According to r2SCAN with spin–orbit coupling, Tl2PdI2Br2 in Pmm2, no. 25 has a spin splitting ΔEVB of 0.00 meV, a spin-splitting energy ΔE (CB) of 7 meV and a conduction-band spin-splitting coefficient α of 0.11 eV Å.
According to r2SCAN with spin–orbit coupling, ordered Cs0.4Li0.6Br in C2/m, no. 12 has a spin splitting ΔEVB of 0.00 meV, a valence-band spin-splitting coefficient α of 0.00 eV Å, a spin-splitting energy ΔE (CB) of 0.00 meV and a conduction-band spin-splitting coefficient α of 0.00 eV Å.
According to r2SCAN with spin–orbit coupling, Ba3Sr2CaO6 in C2/m, no. 12 has a spin splitting ΔEVB of 0.00 meV, a valence-band spin-splitting coefficient α of 0.00 eV Å, a spin-splitting energy ΔE (CB) of 0.00 meV and a conduction-band spin-splitting coefficient α of 0.00 eV Å.
According to r2SCAN with spin–orbit coupling, C4H2OS4 in P21/c, no. 14 has a spin splitting ΔEVB of 0.00 meV, a valence-band spin-splitting coefficient α of 0.00 eV Å, a spin-splitting energy ΔE (CB) of 0.00 meV and a conduction-band spin-splitting coefficient α of 0.00 eV Å.
At the r2SCAN with spin–orbit coupling level, C3H11AlOSi in C2/c, no. 15 shows a spin splitting ΔEVB of 0.00 meV, a valence-band spin-splitting coefficient α of 0.00 eV Å, a spin-splitting energy ΔE (CB) of 0.00 meV and a conduction-band spin-splitting coefficient α of 0.00 eV Å.
According to r2SCAN with spin–orbit coupling, Na2LiI2Br in Cmc21 has a spin splitting ΔEVB of 0.00 meV and a spin-splitting energy ΔE (CB) of 0.00 meV.
According to r2SCAN with spin–orbit coupling, C12H12Br3N2Sb in P-1, no. 2 has a spin splitting ΔEVB of 0.00 meV, a valence-band spin-splitting coefficient α of 0.00 eV Å, a spin-splitting energy ΔE (CB) of 0.00 meV and a conduction-band spin-splitting coefficient α of 0.00 eV Å.
At the r2SCAN with spin–orbit coupling level, PbBOF3 in P21/c, no. 14 shows a spin splitting ΔEVB of 0.00 meV, a valence-band spin-splitting coefficient α of 0.00 eV Å, a spin-splitting energy ΔE (CB) of 0.00 meV and a conduction-band spin-splitting coefficient α of 0.00 eV Å.
According to r2SCAN with spin–orbit coupling, CsMgGaF6 in Imma, no. 74 has a spin splitting ΔEVB of 0.00 meV, a valence-band spin-splitting coefficient α of 0.00 eV Å, a spin-splitting energy ΔE (CB) of 0.00 meV and a conduction-band spin-splitting coefficient α of 0.00 eV Å.
According to r2SCAN with spin–orbit coupling, C4H12F10N2Th2 in P21/c, no. 14 has a spin splitting ΔEVB of 0.00 meV, a valence-band spin-splitting coefficient α of 0.00 eV Å, a spin-splitting energy ΔE (CB) of 0.00 meV and a conduction-band spin-splitting coefficient α of 0.00 eV Å.
At the r2SCAN with spin–orbit coupling level, Li10AuN3 in P-6m2 shows a spin splitting ΔEVB of 7 meV and a spin-splitting energy ΔE (CB) of 0.00 meV.
According to r2SCAN with spin–orbit coupling, BaSrH3Br in P3m1 has a spin splitting ΔEVB of 0.00 meV and a spin-splitting energy ΔE (CB) of 0.00 meV.
At the r2SCAN with spin–orbit coupling level, LiZrIrSn in F-43m, no. 216 shows a spin splitting ΔEVB of 6 meV, a valence-band spin-splitting coefficient α of 0.13 eV Å and a spin-splitting energy ΔE (CB) of 0.00 meV.
According to r2SCAN with spin–orbit coupling, SrCaSb in I4/mmm, no. 139 has a spin splitting ΔEVB of 0.00 meV, a valence-band spin-splitting coefficient α of 0.00 eV Å, a spin-splitting energy ΔE (CB) of 0.00 meV and a conduction-band spin-splitting coefficient α of 0.00 eV Å.
According to r2SCAN with spin–orbit coupling, K2UCl8 in C2/m has a spin splitting ΔEVB of 0.00 meV, a valence-band spin-splitting coefficient α of 0.00 eV Å, a spin-splitting energy ΔE (CB) of 0.00 meV and a conduction-band spin-splitting coefficient α of 0.00 eV Å.
According to r2SCAN with spin–orbit coupling, Ba7B4Se13 in C2/c, no. 15 has a spin splitting ΔEVB of 0.00 meV, a valence-band spin-splitting coefficient α of 0.00 eV Å, a spin-splitting energy ΔE (CB) of 0.00 meV and a conduction-band spin-splitting coefficient α of 0.00 eV Å.
At the r2SCAN with spin–orbit coupling level, TlInGeCl6 in P312, no. 149 shows a spin splitting ΔEVB of 0.00 meV and a spin-splitting energy ΔE (CB) of 170 meV.
According to r2SCAN with spin–orbit coupling, MgAl2Br8 in C2/c, no. 15 has a spin splitting ΔEVB of 0.00 meV, a valence-band spin-splitting coefficient α of 0.00 eV Å, a spin-splitting energy ΔE (CB) of 0.00 meV and a conduction-band spin-splitting coefficient α of 0.00 eV Å.
According to r2SCAN with spin–orbit coupling, Cu3AsS3 in C2/c has a spin splitting ΔEVB of 0.00 meV, a valence-band spin-splitting coefficient α of 0.00 eV Å, a spin-splitting energy ΔE (CB) of 0.00 meV and a conduction-band spin-splitting coefficient α of 0.00 eV Å.
At the r2SCAN with spin–orbit coupling level, CsRbTl2Br8 in I-4 shows a spin splitting ΔEVB of 0.00 meV and a spin-splitting energy ΔE (CB) of 0.00 meV.
At the r2SCAN with spin–orbit coupling level, InV3O9 in C2/c, no. 15 shows a spin splitting ΔEVB of 0.00 meV, a valence-band spin-splitting coefficient α of 0.00 eV Å, a spin-splitting energy ΔE (CB) of 0.00 meV and a conduction-band spin-splitting coefficient α of 0.00 eV Å.
At the r2SCAN with spin–orbit coupling level, Pb(HF)2(AsF6)2 in P-1 shows a spin splitting ΔEVB of 0.00 meV, a valence-band spin-splitting coefficient α of 0.00 eV Å, a spin-splitting energy ΔE (CB) of 0.00 meV and a conduction-band spin-splitting coefficient α of 0.00 eV Å.
At the r2SCAN with spin–orbit coupling level, Al(H2PO2)3 in C2/c, no. 15 shows a spin splitting ΔEVB of 0.00 meV, a valence-band spin-splitting coefficient α of 0.00 eV Å, a spin-splitting energy ΔE (CB) of 0.00 meV and a conduction-band spin-splitting coefficient α of 0.00 eV Å.
At the r2SCAN with spin–orbit coupling level, Ba5V3O12Cl apatite shows a spin splitting ΔEVB of 0.00 meV, a valence-band spin-splitting coefficient α of 0.00 eV Å, a spin-splitting energy ΔE (CB) of 0.00 meV and a conduction-band spin-splitting coefficient α of 0.00 eV Å.
According to r2SCAN with spin–orbit coupling, K2PdF6 in P-3m1, no. 164 has a spin splitting ΔEVB of 0.00 meV, a valence-band spin-splitting coefficient α of 0.00 eV Å, a spin-splitting energy ΔE (CB) of 0.00 meV and a conduction-band spin-splitting coefficient α of 0.00 eV Å.
According to r2SCAN with spin–orbit coupling, C28H20Br2HgN8O2 in P-1, no. 2 has a spin splitting ΔEVB of 0.00 meV, a valence-band spin-splitting coefficient α of 0.00 eV Å, a spin-splitting energy ΔE (CB) of 0.00 meV and a conduction-band spin-splitting coefficient α of 0.00 eV Å.
According to r2SCAN with spin–orbit coupling, CsHSeO3 in P-1, no. 2 has a spin splitting ΔEVB of 0.00 meV, a valence-band spin-splitting coefficient α of 0.00 eV Å, a spin-splitting energy ΔE (CB) of 0.00 meV and a conduction-band spin-splitting coefficient α of 0.00 eV Å.
According to r2SCAN with spin–orbit coupling, Rb4TiO4 in P-1, no. 2 has a spin splitting ΔEVB of 0.00 meV, a valence-band spin-splitting coefficient α of 0.00 eV Å, a spin-splitting energy ΔE (CB) of 0.00 meV and a conduction-band spin-splitting coefficient α of 0.00 eV Å.
At the r2SCAN with spin–orbit coupling level, Ag2HgSiTe3Se in Cm, no. 8 shows a spin splitting ΔEVB of 7 meV, a valence-band spin-splitting coefficient α of 0.43 eV Å, a spin-splitting energy ΔE (CB) of 18 meV and a conduction-band spin-splitting coefficient α of 1.0 eV Å.
According to r2SCAN with spin–orbit coupling, SrBr2·H2O in Pnma, no. 62 has a spin splitting ΔEVB of 0.00 meV, a valence-band spin-splitting coefficient α of 0.00 eV Å, a spin-splitting energy ΔE (CB) of 0.00 meV and a conduction-band spin-splitting coefficient α of 0.00 eV Å.
At the r2SCAN with spin–orbit coupling level, Ga2O3 in Cmc21 shows a spin splitting ΔEVB of 0.00 meV and a spin-splitting energy ΔE (CB) of 0.00 meV.
At the r2SCAN with spin–orbit coupling level, Li2O in P42/mnm, no. 136 shows a spin splitting ΔEVB of 0.00 meV, a valence-band spin-splitting coefficient α of 0.00 eV Å, a spin-splitting energy ΔE (CB) of 0.00 meV and a conduction-band spin-splitting coefficient α of 0.00 eV Å.